Simulation summary

crystal	symmetry	system	method	remark	result
a single Ge adatom on bare TiN(111), ending in Ti	-	-	r²SCAN+rVV10	this method missed its lab check on barriers; the program warned about an electronic state; the slab's magnetism may be an artefact	lowest-barrier direction's hop activation energy 0.237 eV
Ti2CN	#141	hafnium–vacancy pair moving on the titanium sublattice, an ordered alloy	PBEsol on r²SCAN geometries	the same calculation in r2SCAN missed its lab check	diffusion activation energy at constant vacancy concentration 4.65 eV
Si-H bond oxidation by aqueous peracetic acid (Si cluster model SiH2(SiH3)-H)	-	3 further explicit waters, etchant at 1 mol/L, one-step oxidation	ωB97M-V/SMD//B3LYP-D4	this method missed its lab check	Gibbs free energy of association of the separated reactants into the reactant complex at 25 °C 24.6 kJ/mol; Gibbs energy of the transition state relative to the separated reactants (Si-O forms, H-O forms, Si-H breaks, O-O breaks and H transfer, 25 °C) 141.8 kJ/mol; Gibbs free energy of the product complex relative to the separated reactants at 25 °C -391.8 kJ/mol
4H-silicon carbide	-	phosphorus dopant on a silicon site paired with a phosphorus dopant on a carbon site (P_Si–P_C), 4H polytype, charge +1, spin 1/2, on the hexagonal site of C and the quasi-cubic site of Si, about Cs symmetry, nucleus: Si with 4 C at 1.87 to 1.91 Å, 3.11 Å from the atom with the most spin, mean of 2 alike	DD-PBE0 on HSE06 geometries	this charge is never the stable one; rough, as it's sensitive to the k-mesh; the isotropic part lacks core polarization	isotropic hyperfine interaction with the ²⁹Si nucleus -17.6 MHz; axial component b of the ²⁹Si hyperfine tensor (A∥ = a + 2b) -1.22 MHz
aluminum	#225	decohesion at a (111) layer of interstitial hydrogen atoms, 7.26 H per nm² or 1 per 2 primitive cells of the plane, neutral cell, cut between atomic planes 2.30 Å apart, with H in the crystal before cleaving	r²SCAN	estimated from the stress that remains	expansion perpendicular to the sheet 0.29 Å
hydroxylated m-ZrO2(-111) with 4.5 bridging OH per nm²	-	reaction O-H* + AlMe2(OiPr) → O-AlMe(OiPr)* + CH4 (first ligand exchange), 1.33 nm² cell	HSE06-D3(BJ)//r²SCAN+rVV10	r2SCAN+rVV10 missed its lab check on barriers	transition-state energy above the adsorbed reactants 0.69 eV; E(TS) − E(separated reactants) -2.71 eV; reverse barrier height measured from the adsorbed product state 1.68 eV
NH2/Ru(10-10), clean surface	-	coverage 1.09 per nm², intact	rev-vdW-DF2	-	shortest bond from adsorbate N to surface Ru 2.10 Å
surface reaction Co(CH2CHCH2)(CO)3_ads → Co(CO)3_ads + CH2CHCH2_ads over Co(0001)	-	-	rev-vdW-DF2	this method missed its lab check; it probably has a faster way to split	saddle-point energy with respect to the gaseous reactant -2.37 eV
corundum (alumina)	-	ruthenium interstitial defect (Ru_i), charge -1, spin 1/2, about C1 symmetry, nucleus: Al with 6 O at 1.80 to 1.99 Å, 4.55 Å from the atom with the most spin	PBEsol on HSE06 geometries	this charge is never the stable one	²⁷Al C_Q -4.74 MHz; Voronoi spin population of the atom 0.009 electrons
cubic gallium arsenide	-	vacant arsenic site paired with a beryllium dopant on a gallium site (Va_As–Be_Ga), net spin 0 μB at charge 0 and 1 μB at charge -1, in a metastable form at charge 0	DD-r²SCAN + one-dimensional multiphonon theory with HSE06 coupling	one charge is never the lowest (negative U); such values missed their lab check badly, and real capture can be far faster	electron capture cross section by direct multiphonon emission at room temperature for the defect in charge state 0 1.2e-15 cm²
reaction Hf(NH2)CpCl3* → Hf(NH2)CpCl2* + Cl* on Hf/N-terminated HfN(100)	-	-	optB88-vdW//rev-vdW-DF2	the same calculation in rev-vdW-DF2 missed its lab check	intrinsic activation energy of the surface step, from the adsorbed reactant 0.45 eV
a-GaZnO (Ga:Zn = 5:1)	-	O atom (bonded to 3 Ga; 3.35 Å from the defect) at an O vacancy holding one H (charge +1; as H on metal; the missing O was bonded to 2 Ga and 1 Zn; nearest metals Ga at 2.0 Å, Ga at 2.0 Å, Zn at 2.6 Å, Ga at 3.1 Å and Ga at 3.3 Å)	LAK on r²SCAN geometries	such values missed their lab check; a learned potential made the glass	C_Q(¹⁷O) 4.72 MHz
a-InZnO (In:Zn = 1:3)	-	metal with a share of the trapped electrons at an O vacancy holding one H (charge -1; with two electrons trapped on metals)	LAK on r²SCAN geometries	such values missed their lab check; a learned potential made the glass; most sites may ionize in a larger cell; some sites aren't minima in HSE06; some sites include a lasting rearrangement of the glass; most sites are probably less stable than at charge +1	⁶⁷Zn NQCC magnitude abs(C_Q), averaged over the 14 sites where it is bonded to 3 O 22.3 MHz
clean m-HfO2(-111)	-	F atom (bonded to Si; F-Si 1.58 Å) of intact adsorbed SiF4, coverage 0.76 per nm²	PBEsol ΔSCF on r²SCAN+rVV10 geometries	its lab check passed, but had no case like this; at best metastable, as a reacted form is lower	binding energy E_b of the fluorine 1s level with respect to the vacuum level of the surface without adsorbates (calibrated to one measured line) 691.55 eV
amorphous form of Ga2O3	-	O atom (bonded to 3 Ga; 2.29 Å from the defect) at an O vacancy holding one H (charge +1; as H on metal; the missing O was bonded to 3 Ga; nearest metals Ga at 1.6 Å, Ga at 2.8 Å, Ga at 3.0 Å, Ga at 3.1 Å and Ga at 3.3 Å)	LAK on r²SCAN geometries	such values missed their lab check; a learned potential made the glass	C_Q(¹⁷O) 6.10 MHz
reaction 3 Al(C2H5)3(g) + 2 NiCp(NO)(g) → Ni2Al3(s) + 2 CH2CHCHCH2(g) + 6 C2H4(g) + 3 C2H6(g) + 2 CO(g) + 1/2 H2(g) + N2(g)	-	-	ωB97M(2) with measured sublimation enthalpies and rev-vdW-DF2's formation energy of the solid	the same calculation in ωB97M-V missed its lab check	ΔH_r at 298 K -2.11 eV